Simulation summary

| formula | space group | theory | result |
|---|---|---|---|
| ScHfNi₂ | Fm3̄m | r²SCAN | calculated band gap 0.00 eV |
| TiVP | P6̄2m | r²SCAN | maximum local magnetic moment 1.15 μ_B; magnetisation μ0M 0.35 T; unsigned degree of spin polarisation at EF 9 %; magnetic energy difference ΔE = E_other − EFM (lowest-energy other order) 47.9 meV per magnetic atom |
| WRe₃O₈ | P2 | r²SCAN | maximum local magnetic moment 0.35 μ_B; magnetisation μ0M 0.07 T; unsigned degree of spin polarisation at EF 4 % |
| GeI₄Br | P1̄ | r²SCAN+D4 | calculated band gap 2.05 eV |
| FePd6Bi | Fm-3m | r²SCAN | atomic volume 15.8 Å3/atom |
| RbSbTeO₆ | Imma | PBE | calculated lowest direct bandgap 1.11 eV |
| Gd₂Mo₂O₇ | I4₁/a | r²SCAN+U | atomic volume 12.7 Å3/atom |
| LiGaSnF₆ | R3 | r²SCAN | net spin moment 0.00 μB/atom |
| MnInBi₂ | I4̄2d | r²SCAN | maximum local magnetic moment 4.19 μ_B; magnetisation μ0M 0.33 T; unsigned degree of spin polarisation at EF 100 %; magnetic energy difference ΔE = E_other − EFM (lowest-energy other order) 108 meV per magnetic atom |
| Na₂PdH₆ | Fm3̄m | r²SCAN | H Bader charge -0.30 e |
| YMg2Cr3S8 | R-3m | r²SCAN | calculated band gap 1.74 eV |
| PaNiGa | F4̄3m | r²SCAN | net spin moment 0.00 μB/atom |